Simulation summary

Calculations on La₃ZnGa₂ in P-3m1 with r²SCAN yield a shear modulus of elasticity of 26.0 GPa, an E-modulus of 66.9 GPa, a negative ratio of transverse to axial strain of 0.29, a crystallographic density Dx of 6.41 g/cm3, a bulk modulus of elasticity of 52.7 GPa and a universal elastic anisotropy (AU) of 0.74.

Calculations on Ta₂NbRh₉ in P4/mmm with r²SCAN yield a Fermi-level density of states of 0.48 per eV per atom.

Calculations on Ga₂PoS₄ in I4/m with r2SCAN + spin-orbit coupling yield a r2SCAN band gap with spin-orbit coupling of 2.10 eV.

Calculations on CsTlSnBr₆ in P312 with r2SCAN+rVV10 yield a Bader partial charge averaged over Cs sites of 0.87 e, a Bader partial charge averaged over Tl sites of 0.70 e, a Bader partial charge averaged over Sn sites of 1.83 e and a Bader partial charge averaged over Br sites of -0.57 e.

Calculations on CaYAgTe3 in P21/m with r2SCAN+rVV10 yield an E_above_hull of 6 meV atom⁻¹, a crystal binding energy relative to isolated atoms of 4.23 eV atom⁻¹, a crystallographic density Dx of 5.77 g/cm3 and a formation enthalpy with spin-orbit coupling of -1.351 eV atom⁻¹.

With r2SCAN+rVV10, we obtain for NdBi in Fm-3m a Bader partial charge averaged over Nd sites of 1.55 e and a Bader partial charge averaged over Bi sites of -1.55 e.

Calculations on Bi10Mo3O24 in C2 with r²SCAN yield an elastic stiffness constant C11 of 126 GPa, an elastic stiffness constant C12 of 36.5 GPa, an elastic stiffness constant C13 of 45.3 GPa, an elastic stiffness constant C22 of 104 GPa, an elastic stiffness constant C23 of 39.6 GPa and an elastic stiffness constant C33 of 88.9 GPa.

With HSE, we obtain for CoPSe in Pbca a theoretical smallest direct gap of 1.79 eV and a theoretical band gap including spin-orbit coupling of 1.47 eV.

Calculations on Ag₂HgF₄ in Imma with r2SCAN shifted to the HSE06 gap yield a theoretical absorption onset relative to the band gap of 0.48 eV, a lowest photon energy with direct absorption coefficient α_dir ≥ 10 μm⁻¹ of 4.93 eV, a direct absorption coefficient at 589 nm of 0.090 per μm and an ideal solar cell efficiency η (thickness L = 0.5 μm, direct absorption) of 13.6 %.

Calculations on LiAg3Pt2O6 in C2/m with HSE yield a theoretical smallest direct gap of 2.72 eV, a theoretical band gap including spin-orbit coupling of 2.35 eV and a theoretical Eg^dir (with SOC) of 2.73 eV.

Calculations on Ce₄MgTi₃O₁₂ in P-1 with r2SCAN+U yield an EFG tensor eigenvalue Vzz for Mg of -0.66 ×10²¹ V/m², a (Vxx − Vyy)/Vzz at the Mg site of 0.20, a Mg NQCC (absolute value) of 3.17 MHz and a Mg NQR frequency ν_NQR (highest line) of 0.943 MHz.

Calculations on YW₂Si₂C in P4/mmm with r²SCAN yield a theoretical energy gap of 0.00 eV.

With r²SCAN, we obtain for La₂CoPtGe₄ in Amm2 a La 5d PDOS at EF (states/eV/La atom) of 0.45, a La 4f PDOS at EF (states/eV/La atom) of 0.082, a Co 3d PDOS at EF (states/eV/Co atom) of 0.69, a Pt 5d PDOS at EF (states/eV/Pt atom) of 0.18, a Ge 4s PDOS at EF (states/eV/Ge atom) of 0.042 and a Ge 4p PDOS at EF (states/eV/Ge atom) of 0.25.

With r²SCAN, we obtain for CaY₂BiO₆ in R3 a minimum Y–O interatomic distance of 2.23 Å, a minimum Bi–O interatomic distance of 2.27 Å and a minimum Ca–O interatomic distance of 2.32 Å.

With r²SCAN, we obtain for GaAl in C2/m a mean atomic volume of 16.6 Å³ per atom.

With r²SCAN, we obtain for TiIrZn₂ in Pmmn a CIE L* of 78, a color coordinate a* of 4, a CIELAB yellow-blue coordinate b* of 3 and a C* value in CIELAB color space of 5.

Calculations on Sc2HfGa6 in P6/mmm with r²SCAN yield a wavelength of the dip in reflectivity of 610 nm and a reflectivity at the dip wavelength of 51 %.

Calculations on Fr₂TlYBr₆ in Fm-3m with r2SCAN+rVV10 yield an E_above_hull of 27 meV atom⁻¹, a crystallographic density Dx of 4.95 g/cm3 and a formation enthalpy with spin-orbit coupling of -1.852 eV atom⁻¹.

With r²SCAN, we obtain for HfCoPt₂ in I4/mmm a 5d orbital population per Hf atom (occupied states) of 3.1, a DOS-weighted average of E − EF over occupied Hf 5d states of -3.37 eV, a 3d orbital population per Co atom (occupied states) of 7.7, a DOS-weighted average of E − EF over occupied Co 3d states of -2.50 eV, a 5d orbital population per Pt atom (occupied states) of 8.9 and a DOS-weighted average of E − EF over occupied Pt 5d states of -3.97 eV.

Calculations on CaInSn in P2₁/c with r²SCAN yield a minimum In–Sn interatomic distance of 2.89 Å and a minimum Ca–Sn interatomic distance of 3.23 Å.

Calculations on Cs₂CuBrCl₃ in I4mm with r2SCAN+U+rVV10 yield a mean local plus induced spin moment per Cu atom of 1 μB.

With r²SCAN, we obtain for La₂HfO₅ in Pnma a density-of-states mass of conduction electrons of 2.9 m₀, a Nc at 300 K of 1.3e+20 cm^-3, an energy offset of the second conduction band from the first of 0.00 eV, a hole effective mass of 4.5 m₀, a mdh* of 9.5 m₀ and an effective density of states for holes at T = 300 K of 7.3e+20 cm^-3.

With r2SCAN+rVV10 shifted to the HSE06 gap, we obtain for Rb₂Ac₂HfS₆ in C2/m a refractive index n (λ → ∞) of 2.13, a high-frequency relative permittivity of 4.55, a real refractive index (589 nm) of 2.24, a Δn (long-wavelength limit) of 0.141, a birefringence at 589 nm of 0.178 and a reciprocal dispersive power of 14.

With r2SCAN+rVV10, we obtain for SrSn₃Te₄ in P4/mmm an elastic stiffness constant C11 of 78.2 GPa, an elastic stiffness constant C12 of 39.7 GPa, an elastic stiffness constant C13 of 5.3 GPa, an elastic stiffness constant C33 of 115 GPa, an elastic stiffness constant C44 of 5.4 GPa and an elastic stiffness constant C66 of 58.1 GPa.